Calculated properties

OH-terminated amorphous HfO2 (6.7 OH nm⁻²), reaction C6H11O* + H2 → C6H12O + H* at a full inhibitor layer of 3-hexyne (bound by hexyne + H* → C6H11*; 2.5 per nm²), surface cell area 1.19 nm²
functional: r2SCAN+rVV10
remark: one patch of a glass that a learned potential made; the reference surface relaxed to a lower form
H-O distance at the transition state (a bond that the reaction forms): 1.57 Å
H-Hf distance at the transition state (a bond that the reaction forms): 2.14 Å
H-H distance at the transition state (a bond that the reaction breaks): 0.83 Å
O-Hf distance at the transition state (a bond that the reaction breaks): 3.29 Å
lower bound on the transition state's imaginary frequency: 228 cm-1
zero-point correction to the transition-state energy (relative to the separated reactants): 0.08 eV

OH-terminated amorphous SiO2 (4.1 OH nm⁻²), reaction AcOH → OAc* + H* (by O-H scission, opening one of the surface's Si-O bonds; AcOH = acetic acid), surface cell area 1.45 nm²
functional: r2SCAN+rVV10
remark: one patch of a glass that a learned potential made; the slab has a lower form
H-O distance at the transition state (a bond that the reaction forms): 1.02 Å
O-Si distance at the transition state (a bond that the reaction forms): 2.31 Å
O-H distance at the transition state (a bond that the reaction breaks): 1.55 Å
O-Si distance at the transition state (a bond that the reaction breaks): 1.78 Å
lower bound on the transition state's imaginary frequency: 157 cm-1

β-Si3N4(0001) with 6.0 OH and 6.0 NH per nm², carrying the product of O-H* + MoO2(acac)2 → O-MoO2(acac)* + Hacac, reaction MoO2(acac)* + H2 → MoHO2* + Hacac, 1.50 nm² cell
functional: r2SCAN+rVV10
remark: the slab has a lower form
H-O distance at the transition state (a bond that the reaction forms): 1.35 Å
Mo-H distance at the transition state (a bond that the reaction forms): 1.93 Å
H-H distance at the transition state (a bond that the reaction breaks): 0.91 Å
Mo-O distance at the transition state (a bond that the reaction breaks, shorter of two): 2.00 Å
Mo-O distance at the transition state (a bond that the reaction breaks, longer of two): 3.04 Å
lower bound on the transition state's imaginary frequency: 701 cm-1

OH-terminated amorphous Al2O3 (7.2 OH nm⁻²), reaction butanal → C4H7O* + H* (as an enolate), surface cell area 1.11 nm²
functional: r2SCAN+rVV10
remark: one patch of a glass that a learned potential made; the slab has a lower form
H-O distance at the transition state (a bond that the reaction forms): 1.16 Å
O-Al distance at the transition state (a bond that the reaction forms): 1.97 Å
C-H distance at the transition state (a bond that the reaction breaks): 1.52 Å
lower bound on the transition state's imaginary frequency: 517 cm-1